First-principles data

| compound | system | theory | remark | reaction energy of the ligand's uptake [eV] |
|---|---|---|---|---|
| α-AlF3(01-12) with one extra AlF3 formula unit | reaction Al* + F* + HBr(g) → AlBr* + HF(g) at the added Al atom (originally bonded to 5 F), 1.92 nm² cell | RPBE//r²SCAN+rVV10 | not checked against measurements | 0.34 |
| a-HfO2 with an areal fluorine density of 6.7×10¹⁴ cm⁻² | reaction Hf(C2H5)2* + F* + C2H6(g) → Hf(C2H5)3* + HF(g) at a top Hf atom (originally bonded to 5 F and 1 O), 1.19 nm² cell | HSE06-D3(BJ)//r²SCAN+rVV10 | not checked against measurements; a state may be metastable; one patch of a glass that a learned potential made; the surface is metastable, as it has a lower form | 2.67 |
| F-terminated α-Al2O3(0001) (10.2 F/nm²) | reaction Al(HCOO)2* + F* + HCOOH(g) → Al(HCOO)3* + HF(g) at a top Al atom (originally bonded to 3 F and 3 O), in a rebuilt form of the surface, 1.37 nm² cell | HSE06-D3(BJ)//r²SCAN+rVV10 | not checked against measurements; the starting site has a lower form; the surface has many rebuilt forms, and lower ones may exist | 0.41 |
| non-crystalline HfF4 | reaction Hf(acac)* + F* + Sn(acac)2(g) → Hf(acac)2* + SnF(acac)(g) at a top Hf atom (originally bonded to 6 F), 1.39 nm² cell | r²SCAN+rVV10 | not checked against measurements; a state may be metastable; one site of one small amorphous model | -0.52 |